| formula | symmetry | case | functional | specific surface energy [J/m^2] |
|---|---|---|---|---|
| BeCN<sub>2</sub> (100) surface | I-4m2, No. 119 | 5.9 Å film | HSE06 | 0.4 |
| Ba<sub>5</sub>As<sub>2</sub> (001) surface | C2/c, No. 15 | 12.9 Å film | PET-OMat-S (machine-learned potential) | 0.3 |